Computed values

Compound	Space group	System	Method	Remark	Result
HfZr5N6	P-6m2	neutral Zr on the Hf site, supercell of 48 atoms	N12	-	density of states within about 0.4 eV of the Fermi level 0.262 states/eV per atom
TiIrP	Pnma	neutral O interstitial, 24-atom cell	N12	-	density of states within about 0.4 eV of the Fermi level 0.419 states/eV per atom
TaVRh6	P4/mmm	Ti replacing Ta, 1 of 4 replaced	r²SCAN	-	density of states within about 0.4 eV of the Fermi level 0.612 states/eV per atom
Pd2B	Pnnm	In replacing Pd, 1 of 16 replaced	r²SCAN	-	density of states within about 0.4 eV of the Fermi level 0.228 states/eV per atom
Ti4AuC2As	P-6m2	Cu substituting for Au, 1 in 4	r2SCAN+SOC	-	density of states within about 0.4 eV of the Fermi level 0.610 states/eV per atom
La4Pt3Ag	Pmm2	Zn replacing Ag, 1 of 4 replaced	HSE	-	density of states within about 0.4 eV of the Fermi level 0.650 states/eV per atom
Au6Cu5	Immm	Ag replacing Au (next to 5 Au and 6 Cu), 1 of 18 replaced	HSE	doubtful: it relaxed to a cell whose proportions differ from the given one's by over 8%	density of states within about 0.4 eV of the Fermi level 0.217 states/eV per atom
TiCo6Sn6	P6/mmm	-	GGA-PBEsol	-	density of states within about 0.4 eV of the Fermi level 1.052 states/eV per atom; spin polarisation near the Fermi level 2.45 %; shear modulus (Hill average) 81.42 GPa; Young's modulus (Hill average) 208.1 GPa; elastic constant C11 264.6 GPa; elastic constant C12 94.12 GPa
ZrAg5	P4/mmm	-	GGA-PBEsol	-	density of states within about 0.4 eV of the Fermi level 0.476 states/eV per atom
Ba2MgAg7	P-4m2	Ca replacing Mg, 1 of 4 replaced	DFT-LDA	-	density of states within about 0.4 eV of the Fermi level 0.393 states/eV per atom
Pd3In	Pm-3m	Re replacing Pd, 1 of 24 replaced	HSE	-	density of states within about 0.4 eV of the Fermi level 0.429 states/eV per atom
Nb5As4	I4/m	vanadium replacing Nb (12-fold site), 1 of 15 replaced	r²SCAN	-	density of states within about 0.4 eV of the Fermi level 0.419 states/eV per atom
SrNb5O8	P4/m	neutral missing O atom (site 1 of 2), supercell of 28 atoms	r²SCAN	-	density of states within about 0.4 eV of the Fermi level 0.228 states/eV per atom
ordered LaCoGe0.5Si0.5	P4mm	-	r²SCAN	-	density of states within about 0.4 eV of the Fermi level 0.669 states/eV per atom; spin polarisation near the Fermi level 4.77 %; largest spin moment on one atom 0.736 μB
TaW3S7Se	Cm	Sb replacing S (site 2 of 7), 1 of 14 replaced	GFN1-xTB (tight binding)	-	density of states within about 0.4 eV of the Fermi level 0.383 states/eV per atom
Ca10Bi4O3	I4/mmm	-	r²SCAN	-	density of states within about 0.4 eV of the Fermi level 0.445 states/eV per atom